DFT results

GGA-PBEsol predicts that Y2Ag2MgSn intermetallic in P3m1 has a N(E) within ~0.2 eV of EF of 0.860 states/eV per atom. GGA-PBEsol gives Al5PAs4 in R3m (in the unit cell of Ga5PAs4) a CBM effective mass of 0.31 m_e.